First-principles data

crystal	case	functional	angle of its flight from the normal (as the HfClO2 comes clear) [degrees]	kinetic energy of its lateral motion (as the HfClO2 comes clear) [eV]	kinetic energy of its rotation and vibration (as the HfClO2 comes clear) [eV]	kinetic energy of the slab (as the HfClO2 comes clear) [eV]	largest displacement in the slab (as the HfClO2 comes clear) [Å]
rearranged form of bare monoclinic HfO2(001), then modified (added HCl: 0.9 per nm²)	recoil ejection of HfCl from the surface, single trajectory, E_recoil = 18.75 eV, HfCl with its bridging ligands kicked collectively along the outward normal, 5 Hf–O + 1 Cl–Hf bonds to the surface, Hf depth 1.97 Å below the top atom, cell area 1.06 nm², 0 K	r2SCAN molecular dynamics	37	0.91	1.43	1.79	1.14